Formula, Space group, Case, Theory, Density of states N(E) averaged over approximately EF ± 0.2 eV [states/eV per atom]
monoclinic CoGe, -, "(001) biaxial strain, ε = +1.2%", PBE, 0.584
Mo1 W7, "C2/m, No. 12", -, SCAN, 0.436
ZrTa4C5, C2/m, +2.4% biaxial strain in the (001) plane, LDA, 0.309
C1 In1 Nb2, "P6_3/mmc, No. 194", at the lattice parameters of Hf2InC, PBEsol, 0.541